Simulation summary

When PaAs2 (P4/nmm) is calculated with r2SCAN, the formation enthalpy is -1.06 eV per atom.
Experimentally, CaCrO4 (I41/amd) has a formation enthalpy of -2.382 eV/atom (298.15 K). We ran PBE on CaCrO4 (I41/amd) and found that its formation enthalpy is -2.40 eV per atom.
We ran r2SCAN+rVV10 on trigonal Mg2In2S5 (P-3m1, #164) and found that its formation enthalpy is -1.16 eV per atom.
We ran r2SCAN on tetragonal URh2Sn (I4/mmm, #139) and found that its formation enthalpy is -0.56 eV per atom.
When tetragonal AuBrF (I-42d, #122) is calculated with rev-vdW-DF2, the formation enthalpy is -0.52 eV per atom.
We ran PBE on trigonal CaIr2P2 (P3221, #154) and found that its formation enthalpy is -0.91 eV per atom.
When monoclinic CaLaCoO4 (C2/m, #12) is calculated with r2SCAN, the formation enthalpy is -2.71 eV per atom.
When orthorhombic TiGeSi (Fdd2, #43) is calculated with r2SCAN, the formation enthalpy is -0.43 eV per atom.